DFT results

With r2SCAN, we obtain for intermetallic MgPd4Zn2Sn (P4/mmm, #123) an imaginary part of the interband dielectric function at 0.5 eV of 64, an imaginary part of the interband dielectric function at 0.75 eV of 34, an imaginary part of the interband dielectric function at 1 eV of 14, an imaginary part of the interband dielectric function at 1.25 eV of 6.2, an imaginary part of the interband dielectric function at 1.5 eV of 3.9 and an imaginary part of the interband dielectric function at 2 eV of 4.4.